First-principles data

crystal	symmetry	method	ΔHf [eV per atom]
trigonal Ba2CaS3	P-3m1	PET-OMAD-S (machine-learned potential)	-2.11